DFT results

Within GFN1-xTB (tight binding), monoclinic SiC3 in Cc, No. 9 is found to have an energy of mixing from Si and C in the Ia-3 structure of 223.4 meV/atom.

Within DFT-PBEsol, rhombohedral Si7C in R3, No. 146 (remark: doubtful: it includes the strain energy of another functional's geometry) is found to have an energy of mixing from Si and C in the Ia-3 structure of 40.02 meV/atom.